DFT results

trigonal Mg<sub>3</sub>SeS<sub>2</sub> (#164) by HSE06 → calculated band gap 2.94 eV
orthorhombic GeTe<sub>3</sub> (#25) by r2SCAN+rVV10 → calculated band gap 0.00 eV
orthorhombic InV<sub>5</sub>C<sub>2</sub> (#71) by HSE06 → calculated band gap 0.00 eV
KSbClF3 (Pbca) by PBE0 → calculated band gap 6.50 eV
trigonal Mg<sub>2</sub>BaP<sub>2</sub> (#164) by HSE06 → calculated band gap 1.79 eV
tetragonal Ga<sub>2</sub>ZnSiN<sub>4</sub> (#121) by r2SCAN → calculated band gap 3.00 eV
tetragonal Ag<sub>7</sub>Ba<sub>8</sub>KTe<sub>8</sub>F<sub>8</sub> (#119) by r2SCAN+rVV10 → calculated band gap 2.07 eV
monoclinic Sr<sub>3</sub>Ge<sub>2</sub>O<sub>7</sub> (#11) by HSE06 → calculated band gap 4.55 eV